Computed values

Within hybrid DFT (HSE06), BeAl2O4 in Fd-3m is found to have a net magnetic moment of 0.00 μB per atom. LiCo₃Rh₄ in No. 123 was studied in DFT (r2SCAN), where its net magnetic moment equals 1.36 μB per atom. Within DFT (r2SCAN), TaNF in P21/c is found to have a formation energy of -1.98 eV per atom. Within r2SCAN+rVV10, LiClO₄·H₂O in No. 5 is found to have a net magnetic moment of 0.00 μB per atom. Within r2SCAN+rVV10, K₃PdP₂I in No. 63 is found to have a net magnetic moment of 0.00 μB per atom. Within DFT (PBE), Ti₂SnB₂ in No. 187 is found to have a formation energy of -0.78 eV per atom. ScNiAlSi in No. 36 was studied in DFT (PBE), where its bulk modulus equals 123 GPa. HfWNi₂Ir₄ in No. 38 was studied in DFT (r2SCAN), where its largest atomic moment equals 0.39 μB, its magnetisation equals 0.14 T, its size of the spin polarisation at Fermi level equals 3 % and its lead of parallel spins over the best other order equals 7 meV per magnetic atom. Cs2KBiF6 in Fm-3m was studied in DFT (PBE), where its formation energy equals -2.66 eV per atom. Zr₅Sb₃Se in No. 193 was studied in DFT (r2SCAN), where its density equals 7.71 g/cm³, its cohesive energy equals 5.25 eV/atom and its states at Fermi level equals 0.61 per eV per atom. Within DFT (r2SCAN), CaCuTeI in P3m1 is found to have a density of 4.96 g/cm³, an energy above competing phases of 77 meV/atom and a cohesive energy of 3.50 eV/atom. BiCdO3 in R3 was studied in r2SCAN+D4, where its net magnetic moment equals 0.00 μB per atom. Within DFT (r2SCAN), LaUTe₄ in No. 99 (remark: the magnetic order is undecided) is found to have a net magnetic moment of 0.49 μB per atom. Th₂O₃Se in No. 129 was studied in hybrid DFT (HSE06), where its calculated band gap equals 2.07 eV. TiNbS₄ in No. 10 was studied in DFT (r2SCAN), where its density equals 3.68 g/cm³, its energy above competing phases equals 23 meV/atom, its cohesive energy equals 5.15 eV/atom and its states at Fermi level equals 0.40 per eV per atom. Within HSEsol, SrCa₃S₄ in No. 166 is found to have a formation energy of -2.37 eV per atom.